First-principles data

Compound & Symmetry & Case & Method & Result \\
\hline
MgPb & Pmma & - & revPBE & mean Fermi velocity 10.77 10⁵ m/s \\
CdFeOS & R3m & -1% uniaxial strain along [0001] & optB88-vdW & mean Fermi velocity 1.771 10⁵ m/s; spin polarisation near the Fermi level -57.91 %; largest spin moment on one atom 3.337 μB \\
Sb & Pm-3m & at 4 GPa & r²SCAN & mean Fermi velocity 16.96 10⁵ m/s \\
full-Heusler Co$_{2}$FeIn & - & - & LDA & mean Fermi velocity 4.808 10⁵ m/s; largest spin moment on one atom 2.739 μB \\